First-principles data

At the PBEsol level, Ir5 Rh4 (space group No. 71) shows a lowest optical phonon at the zone centre (negative if imaginary) of 99.71 cm⁻¹.

At the PBEsol level, O4 Si1 Ti1 (space group No. 113) shows a lowest optical phonon at the zone centre (negative if imaginary) of -30.27 cm⁻¹.